Calculated properties

(110)-oriented V2AuS4 surface in Imm2, 6.1 Å thick
functional: rMS-RPBEl
density of states within about 0.2 eV of the Fermi level: 0.253 states/eV per atom

(11-20)-oriented Y4ZnC2Bi surface in P-6m2, 5.4 Å thick
functional: r²SCAN
density of states within about 0.2 eV of the Fermi level: 0.633 states/eV per atom

V3C in Pmmn, (100) surface, 6.2 Å film
functional: LDA
density of states within about 0.2 eV of the Fermi level: 1.165 states/eV per atom
spin polarisation near the Fermi level: -23.26 %
largest spin moment on one atom: 1.143 μB

(110)-oriented Ta2MoN3 surface in Pmc21, 8.2 Å thick
functional: HSE06
density of states within about 0.2 eV of the Fermi level: 0.270 states/eV per atom

Zr3Mn2Au in P4/mmm, (110) surface, 8.9 Å film
functional: r²SCAN
density of states within about 0.2 eV of the Fermi level: 0.792 states/eV per atom
spin polarisation near the Fermi level: -1.81 %
largest spin moment on one atom: 3.658 μB

(110)-oriented rock-salt NpTe surface, 10.8 Å thick
functional: PBEsol
remark: doubtful
density of states within about 0.2 eV of the Fermi level: 4.237 states/eV per atom
spin polarisation near the Fermi level: 93.60 %

(010)-oriented RhCoCuAl3 surface in Amm2, 10.4 Å thick
functional: MS-B86bl
density of states within about 0.2 eV of the Fermi level: 0.507 states/eV per atom

(101)-oriented Ru2CoAl3 surface in P4/mmm, 13.9 Å thick
functional: PBEsol
density of states within about 0.2 eV of the Fermi level: 0.800 states/eV per atom